1. Cs2 Ge1 Hg2 I4 (I4/mmm): r2SCAN+rVV10 nearest neighbours (Hg–Ge) 2.83 Å, nearest neighbours (Ge–I) 2.99 Å, nearest neighbours (Cs–I) 3.83 Å